Calculated properties

isolated neutral P–Zr atom pair, head-on approach along the lowest potential curve found, at the stated c.m. energy
functional: scalar-relativistic CCSD(T)
remark: not checked against measurements
distance of closest approach at 1 eV: 1.730 Å
distance of closest approach at 3 eV: 1.667 Å
distance of closest approach at 10 eV: 1.518 Å
distance of closest approach at 30 eV: 1.301 Å
distance of closest approach at 100 eV: 1.030 Å
distance of closest approach at 300 eV: 0.772 Å

polar orthorhombic (Pca21) Hf0.5Zr0.5O2 with Lu on 6.25% of the cation sites and compensating vacancies on 1.56% of the O sites, (001) film at -2% biaxial strain, one quasi-random Hf15Zr15Lu2O63 cell
functional: r2SCAN+rVV10
average AIM (Bader) charge of Lu: 2.20 e
average AIM (Bader) charge of Hf: 2.72 e
average AIM (Bader) charge of Zr: 2.68 e
average AIM (Bader) charge of O: -1.36 e